Computed values

We ran band alignment (HSE06, as a correction to r²SCAN) on the (010) surface plane of pucherite (bismuth vanadate) and found that its CBO with respect to cubic SiC (HSE06) is -0.03 eV, its HSE06 VBO for holes coming from cubic SiC is 1.72 eV and its minimum band offset relative to cubic SiC at the most stable surface (HSE06) is -0.03 eV.